| Crystal | Space group | System | Method | Remark | Result |
|---|---|---|---|---|---|
| clean GaP(110) slab | - | etch step CCl4(g) → CCl3 (near the surface, with no covalent bond to it) + Cl (on 1 Ga) (CCl4 breaking its C-Cl bond), 1.25 nm² cell | rev-vdW-DF2//r2SCAN+rVV10 | not checked against measurements | activation barrier relative to the adsorbed state 0.44 eV; apparent activation barrier relative to the separated reactants 0.02 eV; E$_a$,rev 0.03 eV; overall barrier (largest rise from any state to a later one) 0.44 eV |
| amorphous GaZnO_x (Ga/Zn = 1/5) | - | O atom (bonded to 4 Zn at 1.86 to 2.06 Å), defect-free, quenched sample 4 | LAK on r2SCAN geometries | such values missed their lab check; a learned potential made the glass | oxygen-17 quadrupolar coupling C_Q 1.99 MHz |
| amorphous GaZnO_x (Ga/Zn = 5/1) | - | Zn atom (bonded to 4 O at 1.98 to 2.03 Å), defect-free, quenched sample 3 | r2SCAN with semicore states | such values missed their lab check; a learned potential made the glass | ⁶⁷Zn NMR quadrupolar coupling parameter C_Q 21.6 MHz |
| Al(111) (clean surface) | - | ordered monolayer of the carboxylic acid C12H24O2 (R-COOH → RCOO* + ½ H2, R = undecyl), 4.15 molecules per nm², 2 per cell | rev-vdW-DF2 | this kind of calculation missed its lab check; such tilts were far too large | average angle between the molecular tails and the surface normal 42.5 degrees |
| amorphous In-Ga-Zn-O (In:Ga:Zn = 4:1:1) | - | In atom (bonded to 6 O; 3.34 Å from the defect) at interstitial H (charge +1; as a hydroxyl; nearest metals Ga at 2.6 Å, In at 2.6 Å, In at 2.8 Å, In at 3.0 Å and In at 3.3 Å) | DFT-r2SCAN | not checked against measurements; a learned potential made the glass; the structure isn't a minimum in HSE06; includes a lasting rearrangement of the glass; without the cell's charged background, about 0.2 eV higher per unit of positive charge; with the core hole its sign may differ | In 1s binding energy shift in the initial-state approximation, relative to the In mean in the pristine film -0.26 eV; initial-state ΔBE(In 1s) vs. the same atom without the defect 0.19 eV |
| a shorted capacitor of polar (Pca21) Hf0.5Zr0.5O2 (001) between Ta-ended TaN(111) electrodes | - | 8 cation planes thick, ordered alloy, rock-salt TaN strained to fit the film, abrupt single-domain model, polarization counted from cubic fluorite, with 1/2 O removed and 1/2 N added for each outermost cation at its top interface, polarized away from the top interface, at the interface that the polarization points away from | r2SCAN+rVV10 | not checked against measurements; an electrode reconstructed | area-normalised count of contacts from film oxygen to electrode tantalum 11.4 per nm²; minimum distance between O in the film and Ta in the electrode 2.12 Å; mean separation of film O and electrode Ta atoms in contact across the interface 2.17 Å; area-normalised count of contacts from film nitrogen to electrode tantalum 11.4 per nm²; minimum distance between N in the film and Ta in the electrode 2.14 Å; mean separation of film N and electrode Ta atoms in contact across the interface 2.18 Å |
| V_O + F near the Al$_2$O$_3$/In$_{0.5}$Ga$_{0.5}$As(001) interface with cation termination | - | 0.1 Å into the In0.5Ga0.5As from interface 1, the upper cation-terminated (001) face of In0.5Ga0.5As against Al2O3 | DFT-HSE06 | one site in one model; includes a wider rearrangement of the stack; not checked against measurements | defect passivation energy with a reservoir of F$_2$ molecules and a mid-gap Fermi level in In$_{0.5}$Ga$_{0.5}$As (negative for an exothermic reaction) -3.81 eV; ΔE$_r$ of passivation by HF releasing 1/2 H$_2$ (ΔE$_r$ < 0 exothermic), E$_F$ = midgap of In$_{0.5}$Ga$_{0.5}$As -0.91 eV |
| amorphous-phase GeSe$_2$ | - | reaction Ge-Se + NH3 → Ge-NH2 + H-Se of one molecule with one Ge-Se bond, at one 2.38 Å bond picked as typical, with the attacked Ge bonded to 4 Se, and the leaving Se to 2 Ge at an angle of 80° to the bond | r2SCAN+rVV10 | this method missed its lab check on reaction energies; a learned potential made the glass | reaction energy relative to the gas-phase molecule and the pristine glass (negative = exothermic) 0.80 eV |
| oxidative addition (OA) saddle point of the gas-phase reaction Ir(CH$_2$CHCH$_2$)(CO)$_2$ + HI → IrH(CH$_2$CHCH$_2$)I(CO)$_2$ | - | singlet path | ωB97X-D3(BJ) | - | I-H distance (breaking bond) 1.76 Å; bond order (Mayer) of the I–H bond undergoing cleavage 0.68; distance between the Ir and I atoms of the bond being made 3.16 Å; Mayer's bond order for the nascent iridium-iodine bond 0.27; distance between the Ir and H atoms of the bond being made 1.77 Å; Mayer's bond order for the nascent iridium-hydrogen bond 0.31 |
| 2H-MoS$_2$ | P6$_3$/mmc, No. 194 | titanium–hydrogen defect pair (Ti$_\text{Mo}$–H$_\text{i}$), 2H polytype, at the measured lattice, charge -1, Cs symmetry, local vibrational mode: the 3rd highest of 3, a bend or wag of H across its bond to S | DFT-r2SCAN | the structure may be metastable in r2SCAN | Δω$_{harm}$ (³²S → ³⁴S, one S at 1.35 Å from the defect H atom) -1.9 cm-1 |
| fcc Cu Σ5(210)[001] STGB (P on a host site at the boundary) | - | one P atom per 0.14 nm² of boundary, pulled along its normal at 0 K with the lateral lattice held, 30-site bicrystal 3.6 Å across at its narrowest with boundaries 12 Å apart, strain counted from the clean bicrystal's length, tension positive | DFT-r2SCAN | - | normal stress σ$_n$ (ε = 0%) 2.0 GPa; normal stress σ$_n$ (ε = 3%) 6.7 GPa; normal stress σ$_n$ (ε = 6%) 10.6 GPa; normal stress σ$_n$ (ε = 9%) 13.5 GPa; normal stress σ$_n$ (ε = 9.75%) 12.3 GPa; normal stress σ$_n$ (ε = 10.5%) 12.5 GPa |
| wurtzite GaN | - | calcium–fluorine defect pair (Ca$_\text{Ga}$–F$_\text{N}$), charge 0, spin 1/2, about C1 symmetry, nucleus: Ga with 4 N at 1.93 to 1.95 Å, 3.12 Å from the atom with the most spin | r2SCAN on HSE06 geometries | this charge is never the stable one | ⁶⁹Ga quadrupole coupling constant 2.91 MHz; Voronoi atomic spin population ρ 0.012 electrons |
| Si(100)-(2×1):Cl with one Cl on each dimer atom | - | etch step (*Si)2(*SiCl)SiCl + Cl(g) → (*Si)2SiCl2 + *SiCl• (Cl• breaking the Si-Si dimer bond; biaxially strained by -2%), 1.14 nm² cell | HSE06-D3(BJ)//r2SCAN+rVV10 | this method missed its lab check on barriers; a barrierless path may exist; its electronic state is in doubt; semilocal DFT tends to lower or remove radicals' barriers; the saddle may be that of another motion | activation barrier relative to the adsorbed state 0.09 eV; overall barrier (largest rise from any state to a later one) 0.09 eV |
| reaction CuI* → Cu* + I* on Al-terminated θ-CuAl2(001) precovered with 19.2 H per nm² | - | 1.46 nm² cell | harmonic transition-state theory on rev-vdW-DF2 | this method missed its lab check on clean surfaces' barriers; the layer rearranges into a higher form than its reference, and a lower one may exist; no saddle was found on the path | decadic logarithm of the forward rate coefficient in s⁻¹ at 200 °C 5.9; decadic logarithm of the forward rate coefficient in s⁻¹ at 300 °C 7.2; decadic logarithm of the forward rate coefficient in s⁻¹ at 400 °C 8.1; log10 of the reverse reaction rate per site in s⁻¹ at unit coverages and 300 °C 7.6; log10 of the reactive sticking coefficient at 300 °C, neglecting site blocking by the layer 0.0 |
| gas-phase fragmentation reaction [Sb(NCO)$_3$]⁺ → [NCO]⁺ + Sb(NCO)$_2$ | - | - | ωB97M-V//ωB97X-D3(BJ) | not checked against measurements | dissociation energy D_0 4.97 eV |
| Cl on O's site in amorphous In-Ga-Zn oxide (In:Ga:Zn = 3:2:1) | - | at an O site originally bonded to Ga at 1.88 Å, Ga at 1.89 Å, In at 2.25 Å, In at 2.29 Å | DD-PBE0 | a learned potential made the glass; not checked against measurements; one site in one model; includes a lasting rearrangement of the glass | reaction energy ΔE for V_O (charge 0) + ½Cl$_2$ → filled site (charge +1) with E$_F$ at the conduction band minimum (negative if favourable) -1.34 eV; reaction energy ΔE for V_O (charge +2) + ½Cl$_2$ → filled site (charge +1) with E$_F$ at the conduction band minimum (negative if favourable) -2.49 eV |